First-principles data

Crystal & Symmetry & Functional & Result \\
\hline
trigonal NaPbScCl$_6$ (sodium lead scandium chloride) & P$\bar{3}$1c & r²SCAN+rVV10 & volume 27 Å³ per atom \\
cubic Ba$_2$YPdO$_6$ (barium yttrium palladium oxide) & Fm$\bar{3}$m & r²SCAN & interband ε2 (0.5 eV) 2.5; interband ε2 (0.75 eV) 1.9; interband ε2 (1 eV) 2.8; interband ε2 (1.25 eV) 1.6; interband ε2 (1.5 eV) 0.83; interband ε2 (2 eV) 0.37 \\
monoclinic KTlMgBr$_4$ (potassium thallium magnesium bromide) & P2$_1$/m & r²SCAN+rVV10 & energy above hull 50 meV/atom; cohesive energy 3.11 eV/atom; density 4.18 g/cm³; formation energy with spin-orbit coupling -1.507 eV/atom \\
tetragonal Sr$_2$Au$_3$SnGe$_4$ (strontium gold tin germanide) & P$\bar{4}$m2 & r²SCAN & mean Bader charge (Sr) 1.45 e; mean Bader charge (Au) -0.93 e; mean Bader charge (Sn) 0.18 e; mean Bader charge (Ge) -0.07 e \\
Co2Ni3Cu & P4/mmm & r²SCAN & states at the Fermi level 0.72 per eV per atom \\
hexagonal intermetallic Ce$_3$NiPt$_2$In$_3$ & P$\bar{6}$2m & r²SCAN & mean Bader charge (Ce) 1.47 e; mean Bader charge (Ni) -0.78 e; mean Bader charge (Pt) -1.62 e; mean Bader charge (In) -0.13 e \\
monoclinic TiTe$_3$ (titanium tritelluride) & P2$_1$/m & r²SCAN+rVV10 & plasma frequency 3.65 eV; rms Fermi velocity 6.50 ×10⁵ m/s; resistivity times mean free path 27.5 ×10⁻¹⁶ Ω m²; lowest plasma frequency 0.80 eV; highest plasma frequency 5.71 eV; resistivity times mean free path along best axis 13.2 ×10⁻¹⁶ Ω m² \\
orthorhombic ordered Mg$_{0.5}$Zn$_{1.5}$Ag & Fmmm & r²SCAN & volume 16 Å³ per atom \\